## LiMg2La [Fm-3m]
SevenNet-0 (machine-learned potential) results
isotropic shear modulus μ (Hill approximation): 7.89 GPa
Young's modulus E in the Hill approximation: 21.77 GPa
C11: 35.54 GPa
C12: 27.12 GPa
C44: 12.01 GPa
Poisson's ratio from the Hill-averaged bulk and shear moduli: 0.379

## YOs2Ge2 [I4/mmm]
MACE-MPA-0 (machine-learned potential) results
isotropic shear modulus μ (Hill approximation): 58.35 GPa
Young's modulus E in the Hill approximation: 154.8 GPa
C11: 218.8 GPa
C12: 86.75 GPa
C13: 128.5 GPa
C33: 219.5 GPa

## TiTa2W6 [P-31m]
SevenNet-0 (machine-learned potential) results
isotropic shear modulus μ (Hill approximation): 47.88 GPa
Young's modulus E in the Hill approximation: 135.7 GPa
C11: 330.9 GPa
C12: 240.6 GPa
C13: 225.6 GPa
C33: 409.8 GPa

## ScAl3N4 [R3m], at the lattice parameters of GaAl3N4
PET-OMat-S (machine-learned potential) results
isotropic shear modulus μ (Hill approximation): 77.23 GPa
Young's modulus E in the Hill approximation: 206.9 GPa
C11: 360.0 GPa
C12: 149.3 GPa
C13: 121.0 GPa
C33: 436.9 GPa

## TiAg5 [P4/mmm]
EAM (force field) results
isotropic shear modulus μ (Hill approximation): 30.01 GPa
Young's modulus E in the Hill approximation: 82.13 GPa
C11: 163.2 GPa
C12: 61.79 GPa
C13: 91.85 GPa
C33: 120.4 GPa

## Ti5Pt [Cmmm]
PET-MAD-S 1.6 (machine-learned potential) results
isotropic shear modulus μ (Hill approximation): 37.97 GPa
Young's modulus E in the Hill approximation: 103.2 GPa
Poisson's ratio from the Hill-averaged bulk and shear moduli: 0.359
longitudinal sound velocity vl (polycrystalline): 4.878 km s⁻¹
S-wave velocity of the polycrystalline material: 2.288 km s⁻¹
elastic Debye temperature θD: 300.7 K

## Co5Pd4 [I4/mmm]
EAM (force field) results
isotropic shear modulus μ (Hill approximation): 61.59 GPa
Young's modulus E in the Hill approximation: 166.6 GPa
C11: 292.3 GPa
C12: 107.3 GPa
C13: 165.3 GPa
C33: 238.2 GPa

## AcAgTeO6 [P312]
SevenNet-l3i5 (machine-learned potential) results
isotropic shear modulus μ (Hill approximation): 30.02 GPa
Young's modulus E in the Hill approximation: 82.19 GPa
C11: 165.8 GPa
C12: 112.0 GPa
C13: 74.27 GPa
C33: 120.2 GPa

## PdSiSe [Pca21]
PET-MAD-S 1.6 (machine-learned potential) results
isotropic shear modulus μ (Hill approximation): 56.79 GPa
Young's modulus E in the Hill approximation: 145.4 GPa
Poisson's ratio from the Hill-averaged bulk and shear moduli: 0.281
longitudinal sound velocity vl (polycrystalline): 5.325 km s⁻¹
S-wave velocity of the polycrystalline material: 2.941 km s⁻¹
elastic Debye temperature θD: 372.3 K

## Ga4In3N7 [R3m]
PET-OMAD-S (machine-learned potential) results
isotropic shear modulus μ (Hill approximation): 69.79 GPa
Young's modulus E in the Hill approximation: 181.6 GPa
C11: 257.0 GPa
C12: 99.64 GPa
C13: 85.65 GPa
C33: 316.3 GPa

## Li2ZnBr2I2 [P1]
PET-MAD-S 1.6 (machine-learned potential) results
isotropic shear modulus μ (Hill approximation): 6.64 GPa
Young's modulus E in the Hill approximation: 17.26 GPa
Poisson's ratio from the Hill-averaged bulk and shear moduli: 0.298
longitudinal sound velocity vl (polycrystalline): 2.473 km s⁻¹
S-wave velocity of the polycrystalline material: 1.325 km s⁻¹
elastic Debye temperature θD: 140.4 K

## Ir2Pb [Pnma], at the lattice parameters of Ir2Sn
SevenNet-0 (machine-learned potential) results
isotropic shear modulus μ (Hill approximation): 36.60 GPa
Young's modulus E in the Hill approximation: 103.8 GPa
Poisson's ratio from the Hill-averaged bulk and shear moduli: 0.418
longitudinal sound velocity vl (polycrystalline): 3.607 km s⁻¹
S-wave velocity of the polycrystalline material: 1.356 km s⁻¹
elastic Debye temperature θD: 180.1 K

## Ba3SeO6 [R-3]
GGA-PBEsol results
isotropic shear modulus μ (Hill approximation): 24.60 GPa
Young's modulus E in the Hill approximation: 68.51 GPa
C11: 144.0 GPa
C12: 88.02 GPa
C13: 85.71 GPa

## Cu7Au [P-6m2]
EAM (force field) results
isotropic shear modulus μ (Hill approximation): 27.90 GPa
Young's modulus E in the Hill approximation: 77.59 GPa
C11: 154.6 GPa
C12: 110.6 GPa
C13: 73.93 GPa
C33: 240.7 GPa

## Ti3Mo13 [Amm2]
EAM (force field) results
isotropic shear modulus μ (Hill approximation): 108.0 GPa
Young's modulus E in the Hill approximation: 279.7 GPa
Poisson's ratio from the Hill-averaged bulk and shear moduli: 0.295
longitudinal sound velocity vl (polycrystalline): 6.396 km s⁻¹
S-wave velocity of the polycrystalline material: 3.446 km s⁻¹
elastic Debye temperature θD: 455.7 K

## MnFe9CoPt [I4/mmm], I4/mmm-ordered, unlike-pair fraction 100%
MACE-MPA-0 (machine-learned potential) results
isotropic shear modulus μ (Hill approximation): 72.33 GPa
Young's modulus E in the Hill approximation: 191.2 GPa
maximum zone-centre phonon frequency ω_max of the modelled cell: 266.9 cm⁻¹
relative energy E_rel (reference: P4mm ordering): 14.04 meV atom⁻¹
Poisson's ratio from the Hill-averaged bulk and shear moduli: 0.322
longitudinal sound velocity vl (polycrystalline): 5.460 km s⁻¹

## C6H12N2O4Sn [C2/c]
r2SCAN+rVV10 results
isotropic shear modulus μ (Hill approximation): 4.10 GPa
Young's modulus E in the Hill approximation: 10.86 GPa
Poisson's ratio from the Hill-averaged bulk and shear moduli: 0.324

## TaNb6WC4 [P3m1]
PET-OMAD-S (machine-learned potential) results
isotropic shear modulus μ (Hill approximation): 71.89 GPa
Young's modulus E in the Hill approximation: 193.1 GPa
C11: 372.2 GPa
C12: 111.8 GPa
C13: 131.3 GPa
C33: 352.9 GPa

## RbNaIrF6 [P312]
SevenNet-0 (machine-learned potential) results
isotropic shear modulus μ (Hill approximation): 7.83 GPa
Young's modulus E in the Hill approximation: 20.90 GPa
C11: 34.98 GPa
C12: 19.98 GPa
C13: 14.73 GPa
C33: 25.35 GPa

## InAl4P4Sb [Imm2]
GGA-PBEsol results
isotropic shear modulus μ (Hill approximation): 37.06 GPa
Young's modulus E in the Hill approximation: 95.46 GPa
Poisson's ratio from the Hill-averaged bulk and shear moduli: 0.288
Vickers hardness HV from an empirical formula: 5.597 GPa
longitudinal sound velocity vl (polycrystalline): 6.051 km s⁻¹

## Ta3VNi2 [Fmm2]
PET-OMat-S (machine-learned potential) results
isotropic shear modulus μ (Hill approximation): 70.60 GPa
Young's modulus E in the Hill approximation: 189.6 GPa
Poisson's ratio from the Hill-averaged bulk and shear moduli: 0.343
longitudinal sound velocity vl (polycrystalline): 4.749 km s⁻¹
S-wave velocity of the polycrystalline material: 2.321 km s⁻¹
elastic Debye temperature θD: 314.6 K

## SnTiH6 [Fm-3m]
SevenNet-0 (machine-learned potential) results
isotropic shear modulus μ (Hill approximation): 12.24 GPa
Young's modulus E in the Hill approximation: 33.94 GPa
C11: 99.63 GPa
C12: 24.91 GPa
C44: 4.45 GPa
Poisson's ratio from the Hill-averaged bulk and shear moduli: 0.386

## PuIn3 [Pm-3m]
HSE results
remark: not the ground state; doubtful
isotropic shear modulus μ (Hill approximation): 8.56 GPa
Young's modulus E in the Hill approximation: 24.21 GPa
C11: 92.68 GPa
C12: 23.71 GPa
C44: 1.50 GPa
Poisson's ratio from the Hill-averaged bulk and shear moduli: 0.414

## BaMgO2 [P4/mmm]
MACE-MPA-0 (machine-learned potential) results
isotropic shear modulus μ (Hill approximation): 52.14 GPa
Young's modulus E in the Hill approximation: 130.9 GPa
C11: 139.7 GPa
C12: 60.14 GPa
C13: 52.78 GPa
C33: 198.7 GPa

## ZrTiNi2Si2 [P-4m2], at the lattice parameters of ZrTiPt2Si2
SevenNet-l3i5 (machine-learned potential) results
isotropic shear modulus μ (Hill approximation): 35.25 GPa
Young's modulus E in the Hill approximation: 90.20 GPa
C11: 120.4 GPa
C12: 45.64 GPa
C13: 43.47 GPa
C33: 108.7 GPa

## Ru3NiAl4 [Cmmm]
PET-OMat-S (machine-learned potential) results
isotropic shear modulus μ (Hill approximation): 102.7 GPa
Young's modulus E in the Hill approximation: 259.1 GPa
Poisson's ratio from the Hill-averaged bulk and shear moduli: 0.262
longitudinal sound velocity vl (polycrystalline): 6.572 km s⁻¹
S-wave velocity of the polycrystalline material: 3.734 km s⁻¹
elastic Debye temperature θD: 522.4 K

## Ga3AlSbAs3 [P3m1]
BEEF-vdW results
isotropic shear modulus μ (Hill approximation): 34.57 GPa
Young's modulus E in the Hill approximation: 85.62 GPa
C11: 104.2 GPa
C12: 35.52 GPa
C13: 21.51 GPa
C33: 125.3 GPa

## VSi4 [Im-3m]
MACE-MPA-0 (machine-learned potential) results
isotropic shear modulus μ (Hill approximation): 51.88 GPa
Young's modulus E in the Hill approximation: 135.0 GPa
C11: 137.8 GPa
C12: 100.5 GPa
C44: 99.75 GPa
Poisson's ratio from the Hill-averaged bulk and shear moduli: 0.301

## V2CSb [P63/mmc], at the lattice parameters of Ti2CSb
PET-OMat-S (machine-learned potential) results
isotropic shear modulus μ (Hill approximation): 19.90 GPa
Young's modulus E in the Hill approximation: 54.34 GPa
C11: 141.7 GPa
C12: 67.69 GPa
C13: 28.60 GPa
C33: 97.20 GPa

## BaPtCdGa2 [I-4m2]
PET-OMat-S (machine-learned potential) results
isotropic shear modulus μ (Hill approximation): 11.99 GPa
Young's modulus E in the Hill approximation: 33.20 GPa
C11: 79.51 GPa
C12: 24.85 GPa
C13: 42.59 GPa
C33: 52.83 GPa

## Zn2Ge3O8 [C2/m]
GGA-PBEsol results
isotropic shear modulus μ (Hill approximation): 47.46 GPa
Young's modulus E in the Hill approximation: 129.7 GPa
Poisson's ratio from the Hill-averaged bulk and shear moduli: 0.366
longitudinal sound velocity vl (polycrystalline): 6.208 km s⁻¹
S-wave velocity of the polycrystalline material: 2.854 km s⁻¹

## BaPdPb3 [I4mm]
HSE results
isotropic shear modulus μ (Hill approximation): 14.41 GPa
Young's modulus E in the Hill approximation: 39.38 GPa
C11: 63.90 GPa
C12: 40.01 GPa
C13: 42.46 GPa
C33: 65.96 GPa